Computed values

Compound; System; Functional; Remark; Result
the gas-phase dissociative electron attachment e⁻ + SiMe3(CF3) → SiMe2(CF3) + CH3⁻; -; ωB97M-V//ωB97X-D3(BJ); not checked against measurements; reaction threshold energy from thermochemistry at 0 K 4.04 eV
freestanding ZrO₂ membrane with (100) faces and 3 cation layers, derived from the monoclinic P21/c polymorph; pristine surface; r2SCAN+rVV10; not checked against measurements; "average cation Bader charge in cation layer 1 (counted from the surface with the higher vacuum level) 2.59 e; average cation Bader charge in cation layer 2 (counted from the surface with the higher vacuum level) 2.66 e; average cation Bader charge in cation layer 3 (counted from the surface with the higher vacuum level) 2.60 e"
aqueous Si(SiH3)3-F; before any attack on the bond shown by the dash; B3LYP-D4/C-PCM; -; Si–F_LG distance (LG: leaving group) 1.655 Å
amorphous InGaZnO4 of low density (5.53 g/cm³); "Zn atom (bonded to 4 O; 2.53 Å from the defect) at an O vacancy (charge +2; the missing O was bonded to 1 In, 2 Ga and 1 Zn; nearest metals In at 2.4 Å, Ga at 2.5 Å, Zn at 2.5 Å, Ga at 2.7 Å and Ga at 3.3 Å)"; LAK on r2SCAN geometries; "such values missed their lab check; a learned potential made the glass"; C_Q(⁶⁷Zn) -33.9 MHz